r2SCAN run on a-InGaZnO4 model prepared by cooling at 3 K/ps, O atom (bonded to 2 In, 1 Ga and 1 Zn; 3.49 Å from the defect) at an O vacancy (charge 0; the missing O was bonded to 1 Ga and 3 Zn; nearest metals Ga at 1.6 Å, Zn at 1.8 Å, Zn at 1.8 Å, Zn at 3.1 Å and Ga at 3.4 Å) (remark: such values missed their lab check; a learned potential made the glass; the sign means little, as η is near 1) finished: ¹⁷O quadrupole coupling C_Q (eQV_zz/h) = 2.27 MHz, asymmetry parameter η of the electric field gradient tensor = 0.90